Simulation summary

Compound & Symmetry & Functional & Result \\
\hline
Sn2GaPd4 & No. 1 & r2SCAN & DOS at E_F with SOC 0.29 per eV per atom \\
Rh4AuZnGa2 & P4/mmm & r2SCAN & DOS at E_F with SOC 0.80 per eV per atom \\
Ag2PtPd2 & No. 166 & r2SCAN & DOS at E_F with SOC 0.91 per eV per atom \\
SnInRb & No. 129 & r2SCAN & DOS at E_F with SOC 0.22 per eV per atom \\
Zn5Cu2Ir2 & No. 2 & r2SCAN & DOS at E_F with SOC 0.29 per eV per atom; spin-orbit-corrected cohesive energy E_coh 3.28 eV atom⁻¹ \\
UCe2P3 & No. 164 & r²SCAN+rVV10 & DOS at E_F with SOC 0.88 per eV per atom \\
RbBa2Bi2O7 & I4mm & r2SCAN & DOS at E_F with SOC 0.11 per eV per atom \\
NiHfSc & No. 62 & r2SCAN & DOS at E_F with SOC 0.60 per eV per atom; spin-orbit-corrected cohesive energy E_coh 5.24 eV atom⁻¹ \\
Pt4La2AsP3 & No. 115 & r2SCAN & DOS at E_F with SOC 0.27 per eV per atom \\
Ti3Au4Al2 & P-3m1 & r2SCAN & DOS at E_F with SOC 0.41 per eV per atom \\
Ni5CrSb & No. 123 & r2SCAN & DOS at E_F with SOC 0.54 per eV per atom \\
WGd3B7 & No. 63 & r2SCAN & DOS at E_F with SOC 0.18 per eV per atom \\
Y2Ir3Ge5 & Cmc21 & r2SCAN & DOS at E_F with SOC 0.37 per eV per atom \\
La2PtGa10 & I4/mmm & r2SCAN & DOS at E_F with SOC 0.21 per eV per atom \\
GaIrTa & No. 189 & r2SCAN & DOS at E_F with SOC 0.35 per eV per atom \\
IrMoVTa & No. 216 & r2SCAN & DOS at E_F with SOC 0.78 per eV per atom \\
MgAuAl2 & Cmcm & r2SCAN & DOS at E_F with SOC 0.31 per eV per atom \\
Ga2Ru3Hf2 & No. 12 & r2SCAN & DOS at E_F with SOC 0.52 per eV per atom \\
ZnTi2Sb3 & No. 115 & r2SCAN & DOS at E_F with SOC 0.57 per eV per atom \\
AlTaHf2B8 & No. 191 & r2SCAN & DOS at E_F with SOC 0.16 per eV per atom; spin-orbit-corrected cohesive energy E_coh 6.75 eV atom⁻¹ \\
Zn4AgPt3La2 & No. 115 & r2SCAN & DOS at E_F with SOC 0.55 per eV per atom \\
NaSr2OsO6 & P21/c & r2SCAN & DOS at E_F with SOC 0.19 per eV per atom \\
BiPdBa & No. 194 & r²SCAN+rVV10 & DOS at E_F with SOC 0.79 per eV per atom \\
Zn2Y5Te & No. 140 & r2SCAN & DOS at E_F with SOC 0.64 per eV per atom \\
InSb2Se & No. 6 & r²SCAN+rVV10 & DOS at E_F with SOC 0.30 per eV per atom \\
Zn6Au5Ca3 & No. 59 & r2SCAN & DOS at E_F with SOC 0.37 per eV per atom \\
Zn3HfSc2 & No. 164 & r2SCAN & DOS at E_F with SOC 0.70 per eV per atom; spin-orbit-corrected cohesive energy E_coh 3.40 eV atom⁻¹ \\
Ir5Nb4Ti & No. 123 & r2SCAN & DOS at E_F with SOC 0.69 per eV per atom; spin-orbit-corrected cohesive energy E_coh 6.86 eV atom⁻¹ \\
Sn4CuRh3Sr2 & No. 115 & r2SCAN & DOS at E_F with SOC 0.55 per eV per atom \\
SnCoAs & No. 14 & r2SCAN & DOS at E_F with SOC 0.45 per eV per atom \\
NbRhAuZn & P4mm & r2SCAN & DOS at E_F with SOC 0.41 per eV per atom \\
CdHgLiF6 & No. 149 & r2SCAN & DOS at E_F with SOC 0.19 per eV per atom \\